First-principles data

We ran DFT (LDA) on SnZnCo2 [P4/mmm] (ISPIN = 1) (remark: doubtful: it includes the strain energy of another functional's geometry) and found that its total energy with respect to the ferromagnetically initialised solution is -0.45 meV per Co atom.
When Co3Rh3MoTi [P4mm] (+1.6% (001) biaxial strain) is calculated with DFT-PBEsol, the cell volume per atom is 12.7 Å³ per atom.
When a nanosheet of HgZnBr4 is calculated with DFT-PBEsol, the ionisation energy is 6.73 eV.
When In2ScYN4 [R-3m] is calculated with DFT (LDA), the E_f is -1.13 eV/atom.